DFT results

RbCaBrI2 in P21/m, (010) surface, 4.6 Å film by r²SCAN+SOC (remark: doubtful: it includes the strain energy of another functional's geometry) => surface energy 0.15 J/m²
Cu2PtRh in R3m by PET-OMAD-S (machine-learned potential) => shear modulus (Hill average) 83.25 GPa, Young's modulus (Hill average) 220.5 GPa, elastic constant C11 364.3 GPa, elastic constant C12 154.7 GPa, elastic constant C13 128.9 GPa, elastic constant C33 332.8 GPa
Zr5P2Se4 in C2/m by r²SCAN+D3(BJ) => density of states within about 0.4 eV of the Fermi level 0.327 states/eV per atom
AuTa4SiC2 in P-6m2, (11-20) slab, thickness t = 4.8 Å by DFT (PBEsol) => surface energy 2.72 J/m²
L12 Pt3Ti, Sc substitutional on Pt, 1 out of 24 by r2SCAN meta-GGA => substitution energy -0.03 eV
SrNiSi3 in I4mm, Al substituting for Si (5-fold site), 1 in 27 by r2SCAN meta-GGA => lattice constant a 4.180 Å, lattice constant c 9.798 Å, mean distance from the doped site to its 5 nearest neighbours 2.631 Å, change in volume per atom 0.560 %
magnesium metasilicate post-perovskite, C substitutional on Si, 1 out of 6 by DFT (PBEsol) (remark: doubtful) => substitution energy 7.11 eV
GaRhSr2 in R3m, (11-20) slab, thickness t = 6.4 Å by r²SCAN+D3(BJ) => surface energy 0.83 J/m²